According to DFT (PBEsol), ordered TlCl0.5Br0.5 in No. 227 has a calculated density of 6.552 g cm⁻³, an average nearest-neighbor distance of 3.190 angstrom and a lattice parameter a of 12.86 angstrom.
At the DFT (PBEsol) level, ordered Sc0.5In0.5N in No. 123 shows a cell volume per atom of 12 Å³/atom.
Experimentally, SiO2 (alpha quartz, P3121) has a formation enthalpy of -910.94 kJ/mol. At the DFT (PBE) level, fluorite-type silica (remark: doubtful: it includes the strain energy of another functional's geometry) shows an enthalpy of formation of -1.5 eV per atom.
According to DFT (PBE), Ta2Mo2S7Se in No. 156 (same cell size and shape as Mo2V2S7Se) (remark: doubtful) has an electronic DOS in a window of about ±0.4 eV centered on the Fermi energy of 0.346 states/eV per atom.